Simulation summary

PBE+D3(BJ) predicts that Se10Sn3Zr2 (space group C2/m) (+3% equibiaxial strain in (100)) has an atomic volume of 26 Å3/atom.